| Formula | Space group | Method | Remark | Result |
|---|---|---|---|---|
| Ga4P2AsSb | P3m1 | SG4 | - | G_Hill 37.17 GPa; Young's modulus E in the Hill approximation 94.64 GPa; elastic stiffness constant C11 120.4 GPa; elastic stiffness constant C12 50.23 GPa; elastic stiffness constant C13 33.15 GPa; elastic stiffness constant C33 152.2 GPa |
| LiNa2CuO2 | I4/mmm | PBEsol | doubtful | directionally averaged hole effective mass (harmonic mean) 2.601 m_e |